First-principles data

Formula & Symmetry & Case & Functional & Remark & Result \\
\hline
Mo3Ni intermetallic & Pm-3n, no. 223 & - & HSE06 & - & average DOS within approximately ±0.4 eV of the Fermi level 0.785 states/eV per atom; maximum zone-centre vibrational frequency of the computational cell 250.2 1/cm \\
InGa3As2N2 & Pm, no. 6 & - & LDA & - & average DOS within approximately ±0.4 eV of the Fermi level 0.107 states/eV per atom \\
AgAuCuSbSe4 & I-4, no. 82 & - & PBEsol & - & average DOS within approximately ±0.4 eV of the Fermi level 0.464 states/eV per atom; modulus of rigidity (Hill average) 12.16 GPa; VRH-averaged elastic modulus E 34.27 GPa; maximum zone-centre vibrational frequency of the computational cell 195.9 1/cm; enthalpy of mixing ΔH_mix from the I-42m end members Ag2CuSbSe4 and Au2CuSbSe4 1.551 meV per atom; polycrystalline Poisson's ratio ν (Hill average) 0.409 \\
RhCu4 intermetallic & I4/m, no. 87 & - & HSE06 & - & average DOS within approximately ±0.4 eV of the Fermi level 0.285 states/eV per atom; modulus of rigidity (Hill average) 49.35 GPa; VRH-averaged elastic modulus E 133.6 GPa; C11 206.8 GPa; C12 115.2 GPa; C13 134.6 GPa \\
SnSi11 (tin silicide) & P3m1, no. 156 & - & TPSS & - & average DOS within approximately ±0.4 eV of the Fermi level 0.097 states/eV per atom \\
Ta2ZrCN2 & Pm, no. 6 & - & rMS-RPBEl & - & average DOS within approximately ±0.4 eV of the Fermi level 0.437 states/eV per atom \\
TaNbWC2 (tantalum niobium tungsten carbide) & P2/m, no. 10 & - & HSE06 & - & average DOS within approximately ±0.4 eV of the Fermi level 0.382 states/eV per atom; maximum zone-centre vibrational frequency of the computational cell 678.9 1/cm \\
SnPb3 intermetallic & P-4m2, no. 115 & - & revTPSS & - & average DOS within approximately ±0.4 eV of the Fermi level 0.255 states/eV per atom; ΔH_mix from the Fd-3m end members Sn and Pb 24.25 meV per atom \\
Cs4CdHgBr2 (cesium cadmium mercury bromide) & Amm2, no. 38 & - & optB88-vdW & - & average DOS within approximately ±0.4 eV of the Fermi level 0.467 states/eV per atom; enthalpy of mixing ΔH_mix from the Cmcm end members Cs2HgBr and Cs2CdBr -0.879 meV per atom \\
InGa4N4Sb & Cm, no. 8 & - & HSE12 & - & average DOS within approximately ±0.4 eV of the Fermi level 0.079 states/eV per atom \\
Zr2SnPtTe8 & P3m1 & - & r2SCAN+D3(BJ) & - & average DOS within approximately ±0.4 eV of the Fermi level 0.296 states/eV per atom \\
HfRh2Zn & Immm & - & r2SCAN & - & average DOS within approximately ±0.4 eV of the Fermi level 0.246 states/eV per atom \\
LaYCoNiSe6 & R3, no. 146 & - & WC & - & average DOS within approximately ±0.4 eV of the Fermi level 0.658 states/eV per atom \\
Mn2W intermetallic & I4/mmm, no. 139 & - & r2SCAN & - & average DOS within approximately ±0.4 eV of the Fermi level 0.787 states/eV per atom; spin polarisation of the electronic states near the Fermi level -40.43 %; maximum zone-centre vibrational frequency of the computational cell 288.1 1/cm; highest spin magnetic moment among all atomic sites 3.075 Bohr magnetons \\
B2 AlCo & - & - & MVS & doubtful & average DOS within approximately ±0.4 eV of the Fermi level 0.468 states/eV per atom \\
NiAl2 intermetallic & Fm-3m, no. 225 & - & LDA & doubtful & average DOS within approximately ±0.4 eV of the Fermi level 0.374 states/eV per atom \\
YFeSi2 & C2/m & - & PBEsol & - & average DOS within approximately ±0.4 eV of the Fermi level 0.669 states/eV per atom; maximum zone-centre vibrational frequency of the computational cell 401.8 1/cm \\
Zr4TiNb3Ge4 & I-42m & - & HSE06 & - & average DOS within approximately ±0.4 eV of the Fermi level 0.409 states/eV per atom \\
Ni5PtRh2 intermetallic & I4/mmm, no. 139 & - & r2SCAN & - & average DOS within approximately ±0.4 eV of the Fermi level 1.157 states/eV per atom; spin polarisation of the electronic states near the Fermi level -58.28 %; maximum zone-centre vibrational frequency of the computational cell 279.4 1/cm; highest spin magnetic moment among all atomic sites 0.987 Bohr magnetons \\
TiTa2W intermetallic & C2, no. 5 & - & PBEsol & - & average DOS within approximately ±0.4 eV of the Fermi level 1.118 states/eV per atom; maximum zone-centre vibrational frequency of the computational cell 252.7 1/cm; enthalpy of mixing ΔH_mix from the Immm end members TiW3 and TiTa3 -33.21 meV per atom \\
BaZn2 intermetallic & P6/mmm, no. 191 & - & HSEsol+SOC & - & average DOS within approximately ±0.4 eV of the Fermi level 0.697 states/eV per atom \\
PbSn2HgTe4 (lead tin mercury telluride) & P2/m, no. 10 & - & r2SCAN+SOC & - & average DOS within approximately ±0.4 eV of the Fermi level 0.346 states/eV per atom \\
Sr2Ir2AlSi & P4mm & - & LAK & - & average DOS within approximately ±0.4 eV of the Fermi level 0.447 states/eV per atom \\
Nb8Ni3Ru intermetallic & C2/m, no. 12 & -2% biaxial strain in the (001) plane & optB88-vdW & - & average DOS within approximately ±0.4 eV of the Fermi level 0.997 states/eV per atom \\
Pt3STe4Se & R3 & - & HSE06+D3(BJ) & - & average DOS within approximately ±0.4 eV of the Fermi level 0.261 states/eV per atom; enthalpy of mixing ΔH_mix from the R3 end members Pt3SSe5 and Pt3STe5 6.374 meV per atom \\
Hf2N (hafnium nitride) & P42/mnm, no. 136 & - & optB88-vdW & - & average DOS within approximately ±0.4 eV of the Fermi level 0.438 states/eV per atom \\
YSc3Al4Si4 (yttrium scandium aluminum silicide) & Cm, no. 8 & - & LDA & - & average DOS within approximately ±0.4 eV of the Fermi level 0.349 states/eV per atom \\
Ti2Cd intermetallic & C2/m, no. 12 & - & AM05 & doubtful: the average over energy may be far from the value at the Fermi level itself, and can even change the other way & average DOS within approximately ±0.4 eV of the Fermi level 0.780 states/eV per atom \\
Sr2MnO3 & Immm & - & LDA & - & average DOS within approximately ±0.4 eV of the Fermi level 0.185 states/eV per atom; spin polarisation of the electronic states near the Fermi level -31.39 %; highest spin magnetic moment among all atomic sites 3.119 Bohr magnetons \\
In4NSb2As & Cm & - & PBEsol & - & average DOS within approximately ±0.4 eV of the Fermi level 0.166 states/eV per atom; maximum zone-centre vibrational frequency of the computational cell 489.0 1/cm \\
CoPtNi4 intermetallic & P2/m, no. 10 & - & r2SCAN & - & average DOS within approximately ±0.4 eV of the Fermi level 0.995 states/eV per atom; spin polarisation of the electronic states near the Fermi level -72.33 %; maximum zone-centre vibrational frequency of the computational cell 280.1 1/cm; highest spin magnetic moment among all atomic sites 2.063 Bohr magnetons \\
Al2AuCu9 intermetallic & P-3m1, no. 164 & - & PBEsol & - & average DOS within approximately ±0.4 eV of the Fermi level 0.306 states/eV per atom; maximum zone-centre vibrational frequency of the computational cell 300.2 1/cm; enthalpy of mixing ΔH_mix from the Pm-3m end members AuCu3 and AlCu3 13.51 meV per atom \\